formula  case  theory  remark  result
SiF₃–CH₃ + OH⁻(aq) (Si–C cleavage, low-k SiCOH cluster model)  4 additional explicit waters, etchant concentration 1 mol/L, associative mechanism, alternative to the lowest-energy path located  DLPNO-CCSD(T)/CBS//B3LYP-D4 plus ωB97M-V/SMD solvation  this method missed its lab check  largest free energy barrier at 25 °C measured from the reactants or any preceding minimum 144.3 kJ mol⁻¹
Si nitride Si-N bond cleavage by F⁻ (Si(NH₂)₂F-NHSiH₃ cluster, water as solvent)  with 6 extra explicit water molecules and 1 M etchant, via an associative route  ωB97M-V/C-PCM//B3LYP-D4  this method missed its lab check; probably overstates the barrier, as another protonated group would leave first; ωB97M-V's Si-N barriers are far below those from measured etch rates  largest free energy barrier at 25 °C measured from the reactants or any preceding minimum 71.0 kJ mol⁻¹; decadic logarithm of the Eyring–Polanyi rate per bond in s⁻¹ at 25 °C with etchant at 1 mol dm⁻³ 0.4
aqueous cleavage of the Si-O bond of Si(OH)3-OAl(OH)3⁻ (a cluster model of a silicate of Al) by HF with H3O⁺  3 additional explicit water molecules, 1 M preassociated etchant, associative pathway  ωB97M-V/SMD//B3LYP-D4  this method missed its lab check; the metal has fewer neighbors than in many solids, so may react far more easily than its film; the metal may hold too few waters; forms with a further bridge, which can be much lower, were left out  largest free energy barrier at 25 °C measured from the reactants or any preceding minimum 49.5 kJ mol⁻¹; log10(k_Eyring/s⁻¹) per bond at 25 °C with 1 mol/L pre-associated etchant 4.1
the aqueous cleavage of the Si-N bond of Si(CH3)(NH2)2-NHSiH3 (a cluster model of SiCN) by HF with H3O⁺  3 further explicit waters, etchant at 1 mol/L, its parts already together, an alternative to the lowest path found, associative path  ωB97M-V/C-PCM//B3LYP-D4  this method missed its lab check; ωB97M-V's Si-N barriers are far below those from measured etch rates  largest free energy barrier at 25 °C measured from the reactants or any preceding minimum 41.8 kJ mol⁻¹
the aqueous cleavage of the Si-Cl bond of SiH3-Cl by F⁻  3 further explicit waters, etchant at 1 mol/L, associative path  ωB97M-V/SMD//B3LYP-D4  this method missed its lab check; rough, as its top isn't a saddle  largest free energy barrier at 25 °C measured from the reactants or any preceding minimum 30.0 kJ mol⁻¹; decadic logarithm of the Eyring–Polanyi rate per bond in s⁻¹ at 25 °C with etchant at 1 mol dm⁻³ 7.5
aqueous cleavage of the In-O bond of In(OH)2(H2O)-OSn(OH)3 (a cluster model of an oxide of In, Ga, Zn or Sn, such as IGZO or ITO) by HF with H3O⁺  pathway with the new ligand coordinating to the metal first, 3 additional explicit waters, preformed etchant complex at 1 mol/L  r2SCAN-D4/SMD//B3LYP-D4  this method missed its lab check; the metal has fewer neighbors than in many solids, so may react far more easily than its film; the metal may hold too few waters; ωB97M-V's barriers on metals are below measured ones; forms with a further bridge, which can be much lower, were left out  largest free energy barrier at 25 °C measured from the reactants or any preceding minimum 50.6 kJ mol⁻¹; log10(k_Eyring/s⁻¹) per bond at 25 °C with 1 mol/L pre-associated etchant 3.9
aqueous-phase In–O bond scission in the In₂O₃ cluster model In(OH)₂(H₂O)-OIn(OH)₂(H₂O) by CH3COOH  3 additional explicit waters, etchant concentration 1 mol/L, via initial coordination of the entering group to the metal  ωB97M-V/C-PCM//B3LYP-D4  this method missed its lab check; the metal has fewer neighbors than in many solids, so may react far more easily than its film; the metal may hold too few waters; ωB97M-V's barriers on metals are below measured ones; forms with a further bridge, which can be much lower, were left out  effective activation Gibbs energy at 25 °C (maximum rise above the lowest preceding minimum, reactants and off-path minima included) 44.7 kJ mol⁻¹; decadic logarithm of the Eyring–Polanyi rate per bond in s⁻¹ at 25 °C with etchant at 1 mol dm⁻³ 5.0
OH⁻ attack on SiH(GeH₃)F–H (molecular model of SiGe) in water with rupture of the Si–H bond  with 3 extra explicit water molecules and 1 M etchant, via an associative route  PBE0-D3(BJ)/SMD//B3LYP-D4  this method missed its lab check; rough, as its top isn't a saddle  largest free energy barrier at 25 °C measured from the reactants or any preceding minimum 45.8 kJ mol⁻¹; decadic logarithm of the Eyring–Polanyi rate per bond in s⁻¹ at 25 °C with etchant at 1 mol dm⁻³ 4.8
oxidation of the Si-Si linkage in Si(SiH₃)₂(OH)-SiH₃ (a molecular model of silicon) in aqueous media with H₂O₂ as the oxidant  stepwise oxidation mechanism, 6 additional explicit waters, etchant concentration 1 mol/L  LC-ωPBE-D3(BJ)/SMD//B3LYP-D4  this method missed its lab check  largest free energy barrier at 25 °C measured from the reactants or any preceding minimum 105.5 kJ mol⁻¹; decadic logarithm of the Eyring–Polanyi rate per bond in s⁻¹ at 25 °C with etchant at 1 mol dm⁻³ -5.7
aqueous etch step in which H2O, aided by the F⁻ ion, breaks the Si-O bond of the SiO₂ model cluster Si(OSiH₃)₂(OH)-OSiH₃  with 3 extra explicit water molecules and 1 M etchant, via an associative route  LC-ωPBE-D3(BJ)/SMD//B3LYP-D4  this method missed its lab check  largest free energy barrier at 25 °C measured from the reactants or any preceding minimum 72.8 kJ mol⁻¹; decadic logarithm of the Eyring–Polanyi rate per bond in s⁻¹ at 25 °C with etchant at 1 mol dm⁻³ 0.0
silicon nitride wet-etch step in which water, aided by NH₃, cleaves the Si-N bond of the model cluster Si(OH)₃-NHSiH₃ in aqueous solution  with 3 extra explicit water molecules and 1 M etchant, via an associative route  ωB97M-V/C-PCM//B3LYP-D4  this method missed its lab check; ωB97M-V's Si-N barriers are far below those from measured etch rates  largest free energy barrier at 25 °C measured from the reactants or any preceding minimum 68.6 kJ mol⁻¹; decadic logarithm of the Eyring–Polanyi rate per bond in s⁻¹ at 25 °C with etchant at 1 mol dm⁻³ 0.8
aqueous acid attack by H₃O⁺ on cluster-modeled SiCN (Si(NH₂)₃-N(CH₃)SiH₃) with hydrolytic Si-N bond rupture  3 additional explicit waters, etchant concentration 1 mol/L, associative mechanism, alternative to the lowest-energy path located  r2SCAN-D4/SMD//B3LYP-D4  this method missed its lab check; ωB97M-V's Si-N barriers are far below those from measured etch rates  largest free energy barrier at 25 °C measured from the reactants or any preceding minimum 57.2 kJ mol⁻¹
cleavage of the Si–Si bond in the Si cluster model Si(SiH₃)(OH)₂-SiH₃ by NH₃ in water  with 3 extra explicit water molecules and 1 M etchant, via an associative route  ωB97M-V/SMD//B3LYP-D4  this method missed its lab check  largest free energy barrier at 25 °C measured from the reactants or any preceding minimum 89.8 kJ mol⁻¹; decadic logarithm of the Eyring–Polanyi rate per bond in s⁻¹ at 25 °C with etchant at 1 mol dm⁻³ -2.9; per-bond log_10(k_TST/L mol⁻¹ s⁻¹) at 25 °C in the dilute limit -2.9
the aqueous cleavage of the Si-H bond of SiH(SiH3)2-H (a cluster model of silicon) by water (helped by HF)  3 further explicit waters, etchant at 1 mol/L, an alternative to the lowest path found, direct path with no adduct  LC-ωPBE-D3(BJ)/SMD//B3LYP-D4  this method missed its lab check  largest free energy barrier at 25 °C measured from the reactants or any preceding minimum 131.8 kJ mol⁻¹
solution-phase oxidation by HO₂⁻ of the Si–Si linkage in SiH(SiH₃)F–SiH₃ (a cluster mimicking silicon, with water as solvent)  stepwise oxidation mechanism, 3 additional explicit waters, etchant concentration 1 mol/L  ωB97M-V/SMD//B3LYP-D4  this method missed its lab check; rough, as its top isn't a saddle  effective activation Gibbs energy at 25 °C (maximum rise above the lowest preceding minimum, reactants and off-path minima included) 35.8 kJ mol⁻¹; decadic logarithm of the Eyring–Polanyi rate per bond in s⁻¹ at 25 °C with etchant at 1 mol dm⁻³ 6.5; per-bond log_10(k_TST/L mol⁻¹ s⁻¹) at 25 °C in the dilute limit 9.4
Sn–O bond cleavage in Sn(OH)₃-OSn(OH)₃ (a cluster model of SnO₂) by F⁻ in aqueous solution  no further explicit waters, etchant at 1 mol/L, a path on which the metal first binds the new group  LC-ωPBE-D3(BJ)/SMD//B3LYP-D4  this method missed its lab check; the metal has fewer neighbors than in many solids, so may react far more easily than its film; the metal may hold too few waters; with so few waters the separated reactants lie too high, so the etchant seems too reactive; ωB97M-V's barriers on metals are below measured ones; forms with a further bridge, which can be much lower, were left out  largest free energy barrier at 25 °C measured from the reactants or any preceding minimum 111.7 kJ mol⁻¹; decadic logarithm of the Eyring–Polanyi rate per bond in s⁻¹ at 25 °C with etchant at 1 mol dm⁻³ -6.8
Si(OH)₃-NH₂ + HCl reaction in water (Si–N bond breaking, silicon nitride cluster model)  3 extra explicit H2O, preassociated etchant at 1 mol/L, alternative to the lowest path found, direct route, no adduct  LC-ωPBE-D3(BJ)/SMD//B3LYP-D4  this method missed its lab check; ωB97M-V's Si-N barriers are far below those from measured etch rates  largest free energy barrier at 25 °C measured from the reactants or any preceding minimum 54.2 kJ mol⁻¹
the aqueous cleavage of the Si-O bond of Si(OH)3-OZr(OH)3 (a cluster model of a silicate of Zr) by water  3 further explicit waters, in pure water, associative path  PBE0-D3(BJ)/SMD//B3LYP-D4  this method missed its lab check; the metal has fewer neighbors than in many solids, so may react far more easily than its film; the metal may hold too few waters; forms with a further bridge, which can be much lower, were left out  largest free energy barrier at 25 °C measured from the reactants or any preceding minimum 78.7 kJ mol⁻¹; log10 of the Eyring rate constant per bond (s⁻¹) in pure water at 25 °C -1.0
the aqueous cleavage of the Si-N bond of Si(NH2)3-NHBH2 (a cluster model of SiBN) by water  3 further explicit waters, in pure water, an alternative to the lowest path found, associative path  r2SCAN-D4/SMD//B3LYP-D4  this method missed its lab check; ωB97M-V's Si-N barriers are far below those from measured etch rates  largest free energy barrier at 25 °C measured from the reactants or any preceding minimum 101.4 kJ mol⁻¹
the aqueous cleavage of the Ga-As bond of Ga(OH)2(H2O)-AsH2 (a cluster model of GaAs) by water (helped by NH3)  3 further explicit waters, etchant at 1 mol/L, hydrolysis  ωB97M-V/C-PCM//B3LYP-D4  this method missed its lab check; the metal has fewer neighbors than in many solids, so may react far more easily than its film; the metal may hold too few waters; ωB97M-V's barriers on metals are below measured ones  effective activation Gibbs energy at 25 °C (maximum rise above the lowest preceding minimum, reactants and off-path minima included) 109.5 kJ mol⁻¹; decadic logarithm of the Eyring–Polanyi rate per bond in s⁻¹ at 25 °C with etchant at 1 mol dm⁻³ -6.4
reaction of HCl with Si(OH)₂F–OSiH₃ (model compound for SiO₂) that cleaves the Si–O linkage in aqueous solution  3 further explicit waters, etchant at 1 mol/L, its parts already together, a second alternative to the lowest path found, associative path  LC-ωPBE-D3(BJ)/SMD//B3LYP-D4  this method missed its lab check  largest free energy barrier at 25 °C measured from the reactants or any preceding minimum 86.9 kJ mol⁻¹
aqueous oxidation of the Ge-Ge bond of GeH2(GeH3)-GeH3 (a cluster model of germanium) by H2O2 with H3O⁺  +3 explicit H2O, [preassociated etchant] = 1 M, one-step oxidation  ωB97M-V/SMD//B3LYP-D4  this method missed its lab check; probably too high, as this functional overestimates saddles with a long O-O bond; ωB97M-V's barriers for Ge and SiGe are far above those from measured etch rates  largest free energy barrier at 25 °C measured from the reactants or any preceding minimum 148.3 kJ mol⁻¹; log10(k_Eyring/s⁻¹) per bond at 25 °C with 1 mol/L pre-associated etchant -13.2
OH⁻ attack on GeH(SiH₃)F–H (molecular model of SiGe) in water with rupture of the Ge–H bond  3 additional explicit waters, etchant concentration 1 mol/L, associative mechanism, alternative to the lowest-energy path located  DLPNO-CCSD(T)/CBS//B3LYP-D4 plus ωB97M-V/SMD solvation  this method missed its lab check; rough, as a constrained structure stands in for a saddle; ωB97M-V's barriers for Ge and SiGe are far above those from measured etch rates  largest free energy barrier at 25 °C measured from the reactants or any preceding minimum 109.5 kJ mol⁻¹
aqueous cleavage of the Si-N bond of Si(OPO(OH)2)(OH)2-NHSiH3 (a cluster model of nitride in phosphoric acid) by water (helped by H3PO4)  with 3 extra explicit water molecules and 1 M etchant, via an associative route  PBE0-D3(BJ)/SMD//B3LYP-D4  this method missed its lab check; ωB97M-V's Si-N barriers are far below those from measured etch rates  largest free energy barrier at 25 °C measured from the reactants or any preceding minimum 26.4 kJ mol⁻¹; decadic logarithm of the Eyring–Polanyi rate per bond in s⁻¹ at 25 °C with etchant at 1 mol dm⁻³ 8.2